Computed values

According to r²SCAN, a Ga atom (bonded to 4 O; 2.29 Å from the defect) at interstitial H (charge +1; as a hydroxyl; nearest metals Ga at 2.3 Å, Zn at 2.4 Å, Zn at 2.6 Å, In at 2.8 Å and In at 2.8 Å) in InGaZnO$_{4}$ (amorphous) (remark: not checked against measurements; a learned potential made the glass; includes a lasting rearrangement of the glass; without the cell's charged background, about 0.2 eV higher per unit of positive charge; with the core hole its sign may differ) has an initial-state Ga 1s binding-energy shift (relative to its element's mean in the defect-free film) of -0.17 eV and an initial-state Ga 1s binding-energy shift (relative to the same atom without the defect) of -0.08 eV.

According to r²SCAN, a Ga atom (bonded to 4 O; 3.65 Å from the defect) at an O vacancy holding one H (charge -1; as H on metal; the missing O was bonded to 2 Ga and 1 Zn; nearest metals In at 1.8 Å, Zn at 2.1 Å, Ga at 2.7 Å, In at 3.0 Å and Ga at 3.1 Å) in amorphous multicomponent oxide with In, Ga and Zn cations in a mole ratio of 1:1:2 (remark: not checked against measurements; a learned potential made the glass; it may ionize in a larger cell; metals trap two of the electrons, and in HSE06 such forms are almost never as stable as charge +1; without the cell's charged background, about 0.2 eV higher per unit of positive charge; with the core hole its sign may differ) has an initial-state Ga 1s binding-energy shift (relative to its element's mean in the defect-free film) of 0.77 eV and an initial-state Ga 1s binding-energy shift (relative to the same atom without the defect) of -0.03 eV.